Simulation summary

crystal, system, theory, remark, result
amorphous SiO2 with 4.1 OH per nm², "etch step (*O)2SiCl2 + HCl(g) → (*O)SiCl3 + *OH (HCl breaking the Si-O back bond; once the site has reacted with 1 HCl), at the Si that starts bonded to O at 1.60, O at 1.61, Cl at 2.03 and Cl at 2.04 Å, whose 1.61 Å bond breaks, 1.45 nm² cell", transition-state theory on RPBE//r²SCAN+rVV10, "r2SCAN+rVV10 missed its lab check on barriers; one patch of a glass that a learned potential made; one site of one small amorphous model; the surface is metastable, as it has a lower form", common logarithm of the rate in s⁻¹ per empty site for crossing the barrier from the gas at 1 Torr and 25 °C -23.4; common logarithm of the rate in s⁻¹ per empty site for crossing the barrier from the gas at 1 Torr and 250 °C -12.5; common logarithm of the rate in s⁻¹ per empty site for crossing the barrier from the gas at 1 Torr and 600 °C -6.6
H-terminated Si(110) (one H per surface Si atom), "etch step (*Si)(*SiH)2Si(OH) + H2O(g) → (*SiH)2Si(OH)2 + *SiH (H2O breaking the Si-Si back bond), 1.25 nm² cell", transition-state theory on HSE06-D3(BJ)//r²SCAN+rVV10 with a CCSD(T) cluster correction, r2SCAN+rVV10 missed its lab check on barriers, common logarithm of the rate in s⁻¹ per empty site for crossing the barrier from the gas at 1 Torr and 25 °C -19.4; common logarithm of the rate in s⁻¹ per empty site for crossing the barrier from the gas at 1 Torr and 250 °C -10.0; common logarithm of the rate in s⁻¹ per empty site for crossing the barrier from the gas at 1 Torr and 600 °C -4.8; base-10 logarithm of the first-order rate constant in s⁻¹ for reaction of the adsorbed reactant at 25 °C -14.4; base-10 logarithm of the first-order rate constant in s⁻¹ for reaction of the adsorbed reactant at 250 °C -3.1; base-10 logarithm of the first-order rate constant in s⁻¹ for reaction of the adsorbed reactant at 600 °C 2.9
clean Ge(001)-(2×1) surface, "reaction AsH3(g) → AsH2* + H* (dissociative adsorption; AsH2 goes to the Si atom and H to the Ge atom) at the two atoms of one dimer (bare Ge and bare Si), 2.56 nm² cell", transition-state theory on r²SCAN+rVV10, this method missed its lab check on barriers, "lg(r/s⁻¹) per free surface site, gas → TS, 1 Torr, 300 °C 4.6; lg(r/s⁻¹) per free surface site, gas → TS, 1 Torr, 400 °C 4.3; lg(r/s⁻¹) per free surface site, gas → TS, 1 Torr, 500 °C 4.0; log₁₀ of the first-order rate constant for reaction from the adsorbed state, in s⁻¹, at 300 °C 7.5; log₁₀ of the first-order rate constant for reaction from the adsorbed state, in s⁻¹, at 400 °C 8.3; log₁₀ of the first-order rate constant for reaction from the adsorbed state, in s⁻¹, at 500 °C 8.8"
H/Ge(110), "reaction Si3H8(g) + H* → SiH3* + Si2H6(g) (exchange with a surface group; the two bonds swap partners) at a surface Ge atom, 1.36 nm² cell", transition-state theory on RPBE//r²SCAN+rVV10, not checked against measurements; a lower path may exist, "lg(r/s⁻¹) per free surface site, gas → TS, 1 Torr, 300 °C -21.1; lg(r/s⁻¹) per free surface site, gas → TS, 1 Torr, 400 °C -17.8; lg(r/s⁻¹) per free surface site, gas → TS, 1 Torr, 500 °C -15.3"
otherwise H-covered 4H-SiC(0001) with bilayer steps, "reaction SiCl2(g) + CH3* → CH2(SiHCl2)* (insertion in a surface bond) at a surface C atom at a step's edge, a neighbouring C bears H, 2.62 nm² cell", transition-state theory on ωB97M-V//r²SCAN+rVV10 with a CCSD(T) cluster correction, not checked against measurements, "lg(r/s⁻¹) per free surface site, gas → TS, 1 Torr, 1100 °C -4.6; lg(r/s⁻¹) per free surface site, gas → TS, 1 Torr, 1350 °C -3.5; lg(r/s⁻¹) per free surface site, gas → TS, 1 Torr, 1600 °C -2.7; log₁₀ of the first-order rate constant for reaction from the adsorbed state, in s⁻¹, at 1100 °C 5.0"
MgCl₂(101̄4) slab, "ligand transfer Cl* + HCOOH → HCOO* + HCl, which hands HCOO to a top Mg atom (originally bonded to 5 Cl), 1.56 nm² cell", transition-state theory on HSE06-D3(BJ)//r²SCAN+rVV10, r2SCAN+rVV10 missed its lab check on barriers; a lower path may exist; the products lie above the transition state, "log10 of the pseudo-first-order rate constant in s⁻¹ per free site, from the gas at 1 Torr and 150 °C 3.6; log10 of the pseudo-first-order rate constant in s⁻¹ per free site, from the gas at 1 Torr and 250 °C 3.1; log10 of the pseudo-first-order rate constant in s⁻¹ per free site, from the gas at 1 Torr and 350 °C 2.8; log10 of the first-order rate constant in s⁻¹ for reaction of the adsorbed reactant at 150 °C 3.9; log10 of the first-order rate constant in s⁻¹ for reaction of the adsorbed reactant at 250 °C 5.6; log10 of the first-order rate constant in s⁻¹ for reaction of the adsorbed reactant at 350 °C 6.7"
β-Si₃N₄(0001) with 6.0 surface NH₂ and 6.0 surface NH species per square nanometre, "reaction N-SiH(NMe2)2* + N2H4 → N-SiH(NMe2)(NHNH2)* + HNMe2 (co-reactant's ligand exchange; following N-H* + SiH(NMe2)3 → N-SiH(NMe2)2* + HNMe2; the grafted Si is bonded to one NH of the surface), 1.50 nm² cell", transition-state theory on r²SCAN+rVV10, this method missed its lab check on barriers; a higher saddle may lie on the way, "lg(r/s⁻¹) per free surface site, gas → TS, 1 Torr, 100 °C -12.4; lg(r/s⁻¹) per free surface site, gas → TS, 1 Torr, 200 °C -9.5; lg(r/s⁻¹) per free surface site, gas → TS, 1 Torr, 300 °C -7.6; lg(r/s⁻¹) per free surface site, gas → TS, 1 Torr, 400 °C -6.2; log₁₀ of the first-order rate constant for reaction from the adsorbed state, in s⁻¹, at 100 °C -7.6; log₁₀ of the first-order rate constant for reaction from the adsorbed state, in s⁻¹, at 200 °C -3.5"
a-HfO₂ with 6.7 F/nm², "ligand transfer F* + SiCl2(CH3)2 → Cl* + SiFCl(CH3)2, which hands Cl to a top Hf atom (originally bonded to 5 F and 1 O), 1.19 nm² cell", transition-state theory on RPBE//r²SCAN+rVV10, "r2SCAN+rVV10 missed its lab check on barriers; a higher saddle may lie on the way; one patch of a glass that a learned potential made; the barrier may be largely the molecule's release from another site; the surface is metastable, as it has a lower form", "log10 of the pseudo-first-order rate constant in s⁻¹ per free site, from the gas at 1 Torr and 150 °C -12.7; log10 of the pseudo-first-order rate constant in s⁻¹ per free site, from the gas at 1 Torr and 250 °C -10.3; log10 of the pseudo-first-order rate constant in s⁻¹ per free site, from the gas at 1 Torr and 350 °C -8.6"